Computed values

Formula; System; Functional; Remark; sum of IAO charges on the outer-shell water molecules [e]
[Co(C3H4N2)2(H2O)4]3+ cation in aqueous media; "octahedral, singlet, ligand bound by 2 ring N, protonated at ring N ×2; ligand, in any protonation state: imidazole"; ωB97M-V/SMD//B3LYP-D4 with 12 explicit outer waters; -; 0.66
[Fe(C6H4O2)2(H2O)]²⁻(aq); "square pyramidal, quintet, ligand bound by 4 phenolic O; ligand, in any protonation state: catecholate"; ωB97M-V/SMD//B3LYP-D4 with 12 explicit outer waters; -; -0.56
[VO(C2HO4)(C2H2O4)(OH)(H2O)2]⁺(aq); "octahedral, singlet, ligand bound by 2 carboxyl O, protonated at carboxyl O ×3; ligand, in any protonation state: oxalate"; ωB97M-V/SMD//B3LYP-D4 with 12 explicit outer waters; a species often fell apart among outer waters; 0.70
aqueous [VOF2(OH)2]²⁻; trigonal bipyramidal, doublet; ωB97M-V/SMD//B3LYP-D4 with 12 explicit outer waters; -; -0.59